{"compound": "Cu", "space_group": "Fm3̄m", "system": "complex of an interstitial N atom and a substitutional P_Cu defect, 4.02 Å pair in a 108-site cell, 1 host atom common to both first shells, N–Cu coordination number 6", "method": "PBEsol on rescaled r²SCAN geometries", "remark": "not checked against measurements; may not be converged with the k-mesh", "binding energy (positive if they attract) [eV]": -0.023}